Calculations on Pa15SbN16 [Im-3m] with r²SCAN yield an E_form of -1.61 eV atom⁻¹. With r²SCAN, we obtain for a (101)-oriented MoTiN₂ surface [Pmmn] a workfunction of 3.48 eV. Calculations on a dilute Ta solute in Hf₂ScN₂ [Immm] with r²SCAN yield a ΔH_sol(Ta on Sc site) of 0.55 eV, a heat of solution of tantalum on the scandium sublattice at the solubility limit of 0.55 eV and a relaxation volume of Ta on the Sc site of -3.9 Å3. Calculations on PbAg₃P₇ [P2₁/m] with a search for surface states (r2SCAN) (remark: may differ on a face or cut of like energy; a narrow gap among heavy atoms, without spin-orbit coupling) yield a computed intrusion of empty surface bands into the bulk gap of 0.65 eV, a computed in-gap extent of occupied surface states above the bulk VBM of 0.00 eV and a computed total in-gap energy width of surface states of 0.65 eV. Calculations on Bi₂K₃ [C2/c] with r2SCAN+rVV10 yield a V/N of 40.4 Å^3/atom. With r²SCAN, we obtain for Fe₂HoGe₂ [I4/mmm] a Wulff shape elongation of 1, a Wulff shape flatness of 1.27, an average surface energy γ_avg of the Wulff particle of 1.34 J m⁻², a 5 nm particle formation energy of -0.293 eV atom⁻¹, an equilibrium morphology sphericity of 0.91 and a contribution of {001} to the surface area of the equilibrium crystal shape (ECS) of 0.2 %. With r²SCAN, we obtain for a (011)-oriented SnRhMg₃ surface [Cmcm] a workfunction of 3.43 eV. With r2SCAN+rVV10, we obtain for beta-pyrochlore Os₂CsO₆ a B0 of 146 GPa. Calculations on a (0001)-oriented Nb₃Ba₅O₁₂F surface [P6₃/m] with r2SCAN+rVV10 yield a semilocal electron affinity χ = E_vac − EC of 0.93 eV and a semilocal ionisation potential IP = E_vac − EV of 5.97 eV. With r2SCAN+rVV10, we obtain for a (110)-oriented zinc blende BiGa surface a workfunction of 4.16 eV. Calculations on ZrMn₂₄Si₇O₃₂F₁₆ [Cm] with r2SCAN+U yield an E_form of -2.67 eV atom⁻¹. With r²SCAN, we obtain for a (101)-oriented VTi₂C₂ surface [C2/m] a surface energy of 2.27 J m⁻². With r²SCAN, we obtain for Zn₅₆Mo₈N [F4̄3m] (no spin) an E_form of 0.02 eV atom⁻¹. Calculations on a Mg interstitial (Mgᵢ) in AlInN₂ [Pmc2₁] with the study of a defect (r2SCAN, against HSE06's band edges) yield a mid-gap defect formation energy in the most favourable chemical-potential limit of 2.07 eV and an interstitial formation energy at mid-gap (elemental reference) of 0.67 eV. With r2SCAN+U, we obtain for Ca4Fe9O17 [P1] a shear modulus G of 58 GPa and a Young's modulus of 153 GPa. Calculations on ReSn₁₅Te₁₆ [R3m] with r2SCAN+rVV10 yield a V/N of 31.0 Å^3/atom. Calculations on Pd₅Se₄ [I4/m] with r²SCAN yield a B0 of 70 GPa. With PBEsol, we obtain for Ni₄SrAs₂ [R3̄m] a V/N of 15.2 Å^3/atom. With the study of doping limits (r2SCAN, against HSE06's band edges), we obtain for Rb3TlO3 [P21/c] an n-type pinning energy below the CBM of -0.14 eV. Calculations on a B interstitial (Bᵢ) in MoGa₂O₆ [P4₂/mnm] with r²SCAN (remark: may include the filling of a band) yield a binding energy Eb of one inserted B atom of 3.70 eV. Calculations on CrPrO₃ [Pnma] with r2SCAN+rVV10 (remark: 4f moments left out) yield a net magnetic moment μ of 0.00 μB/atom. With r²SCAN, we obtain for a neutral vacancy on the Ti sublattice (V_Ti) in TiZnLa₂O₆ [P2₁/c] (Ti-rich) a ΔEf of 14.30 eV. With HSEsol, we obtain for Sn₄Be₈MoSi₃As₁₆ [I4̄] a net magnetic moment μ of 0.06 μB/atom. Calculations on a (101)-oriented SnCu₂Te₃ surface [Imm2] (sites: 1) with RPA, on RPBE's structures (remark: relaxed again to a volume 9% larger than its try's) yield an adsorption energy of OH in the random phase approximation of -0.11 eV, an adsorption energy of OOH in the random phase approximation of 3.26 eV and an E_ads(OH) − E_ads(OOH) (RPA) of -3.37 eV.